{"compound": "zinc blende gallium(III) arsenide", "space_group": "F-43m", "system": "complex formed by a Si atom occupying an As lattice site and a vacant As site, total magnetic moment 0 μB for q = +2 and 1 μB for q = +1", "method": "DD-r2SCAN", "remark": "one charge is never the lowest (negative U); other motions may carry the capture; such barriers missed their lab check, and real ones can be far lower", "activation barrier for capture of an electron at charge +2, Marcus model [eV]": 0.14}
{"compound": "beta-gallia", "system": "complex formed by a Ca atom occupying a Ga lattice site and a Ge atom occupying a Ga lattice site, charge +1, spin 1/2, on the Ga site with 4 O at a mean 1.84 Å and the Ga site with 6 O at a mean 2.00 Å, about C1 symmetry, nucleus: Ga with 6 O at 1.93 to 2.07 Å, 2.07 Å from the atom with the most spin", "method": "HSE06", "remark": "the isotropic part lacks core polarization", "⁶⁹Ga isotropic hyperfine coupling [MHz]": -44.2, "dipolar hyperfine coupling T(⁶⁹Ga) (A∥ = A_iso + 2T) [MHz]": -0.56}